Computed values

r²SCAN on HSE06 geometries predicts that the S-vacancy pair (SN–VGa) in wurtzite gallium nitride (No. 186) (charge +1, spin 3/2, about C3v symmetry, nucleus: N with 4 Ga at 1.94 to 1.96 Å, 2.98 Å from the atom with the most spin, mean of 6 alike) (remark: the ground state is unsure) has a ¹⁴N NQCC of -0.07 MHz and a N↑ − N↓ in the atom's Voronoi cell of 0.041 electrons.
r²SCAN on HSE06 geometries predicts that the Ga-Mg pair (GaAl–MgAl) in 2H-aluminum nitride (charge 0, spin 1/2, about Cs symmetry, nucleus: N with 2 Al at 1.90 Å, 1 Ga at 1.96 Å and 1 Mg at 2.24 Å, with the most spin) has a ¹⁴N NQCC of 3.90 MHz and a N↑ − N↓ in the atom's Voronoi cell of 0.550 electrons.
DD-PBE0 on HSE06 geometries predicts that O on N's site next to O on N's site in h-BN (P63/mmc) (at the measured lattice, charge -1, spin 1/2, about C1 symmetry, nucleus: N with 3 B at 1.40 to 1.45 Å, 2.39 Å from the atom with the most spin) (remark: the sign means little, as η is near 1) has a ¹⁴N NQCC of -0.57 MHz.